Calculations on La2ScTe in #166 with PBEsol yield an elastic Debye temperature of 181.8 K.
Calculations on Ta4CrMo in #38 with r2SCAN yield a density of states within about 0.2 eV of the Fermi level of 0.824 states/eV per atom.